Calculated properties

With r2SCAN+rVV10, we obtain for Cd₂MgSe₃ [Imm2] a computed smallest valence-to-conduction band separation at the same k-point of 1.69 eV. Calculations on Ba₂CoAs₂O₈ [P1̄] (at 300 K) with r2SCAN+U yield a wavenumber below which vibrational modes carry 50% of the heat current of 43 cm^-1 and a wavenumber below which vibrational modes carry 90% of the heat current of 136 cm^-1. With HSE06 + SOC, we obtain for hole carriers in W₂Ca₃N₆ [I4/mmm] a thermoelectric power at 600 K and a carrier density of 1e+18 cm⁻³ of -2 μV/K, a thermoelectric power at 600 K and a carrier density of 1e+19 cm⁻³ of -2 μV/K, a thermoelectric power at 600 K and a carrier density of 1e+20 cm⁻³ of -1 μV/K and a thermoelectric power at 600 K and a carrier density of 1e+21 cm⁻³ of 6 μV/K. With r2SCAN+U, we obtain for AlFeTeO₆ [P3̄1c] (at 600 K) a κL of 5.6 W/(m·K), an isotopically pure κph of 5.7 W/(m·K), a phonon thermal conductivity for a grain size of 100 nm of 4.5 W/(m·K), a lattice component of thermal diffusivity of 1.5 mm²/s, a CV/V of 3.65 MJ/(m³ K) and a Cv-weighted anharmonic phonon linewidth as % of frequency of 2.2. Calculations on the XPS Ba 3d signal of CuYBaSe₃ [Cmcm] (reference: barium, in space group 229) with DFT (r2SCAN) yield a core-level binding energy referenced to the VBM of 780.09 eV, a XPS chemical shift of -0.41 eV, an initial-state shift of -1.66 eV and a screening contribution to the core-level shift of 1.25 eV. With DFT (r2SCAN), we obtain for Dy3Ni13B2 [P6/mmm] a dω/dP of the highest-frequency phonon of 4.8 cm-1/GPa, a −∂ln ν/∂ln V for the topmost phonon mode of 1.29, a minimum Grüneisen coefficient of vibrational modes with wavenumbers of at least 50 cm-1 of -0.3 and an elastic bulk modulus of 172 GPa. With DFT (r2SCAN), we obtain for GaV₂C MAX phase an ωp of 4.0 eV, a root-mean-square Fermi velocity of 0.35 ×10⁶ m/s, a density of states at the Fermi level for both spins of 0.60 per eV per atom, an electron-phonon interaction constant λel-ph of 0.32, an electron–phonon transport coupling constant λtr of 0.36 and a λtr-weighted median phonon energy of 32 meV. Calculations on ullmannite-type PdSbS [P213] with DFT (r2SCAN) yield a resistivity temperature coefficient α at 300 K of 0.37 % per K, a ρ(77 K) of 6.7 micro-ohm cm, a 8 nm wire resistivity at 300 K along the best of three axes of 110 micro-ohm cm, a current-weighted carrier mean free path ℓ (300 K) of 12 nm, a Drude scattering time τ at 300 K of 18 fs and a Wiedemann–Franz estimate of κe at T = 300 K of 16 W/(m·K).